Simulation summary

RPBE predicts that the (11-21) facet of LuPdIn [P-62m] has an E_ads(C) from RPBE of 2.80 eV, a ΔE_CH3* (RPBE) of 0.71 eV and a ΔE(*C) − ΔE(*CH3) (GGA-RPBE) of 2.09 eV.
RPBE predicts that the (11-20) surface of ZnHfN2 [P3m1] has an E_ads(C) from RPBE of 2.65 eV.